Simulation summary

compound	symmetry	case	theory	result
Ni2Rh2Ir	C2/m	-	r2SCAN+rVV10	calculated energy band gap 0.00 eV
CdAu₂SnS₄	No. 51	temperature: 300	HSE06	largest principal value of the lattice thermal conductivity tensor at 300 K (HSE06, phonon BTE) 3.05 W/(m K); mean phonon thermal conductivity κ_ph at 300 K for isotopically pure material (Boltzmann transport, HSE06) 2.76 W/(m K); 4-phonon scattering normalised by total scattering for heat-transporting modes at 300 K (phonon Boltzmann equation, HSE06 hybrid DFT) 16.6 %; κ-weighted median phonon MFP (HSE06, BTE, 300 K) 34.3 nm; aa component of the lattice thermal conductivity tensor at 300 K (phonon Boltzmann equation, DFT-HSE06) 3.05 W/(m K); bb component of the lattice thermal conductivity tensor at 300 K (BTE with HSE06 force constants) 2.87 W/(m K)
TiOSe	I4/m	temperature: 300	Boltzmann equation in r2SCAN+rVV10	mean phonon Γ/ω at 300 K (r2SCAN BTE) 5.20 %; wave-like tunneling fraction of the lattice thermal conductivity at 300 K from the Boltzmann transport equation with r2SCAN 12.00 %
Y4BS3	I4/mmm	-	GGA-PBEsol	formation energy -1.73 eV/atom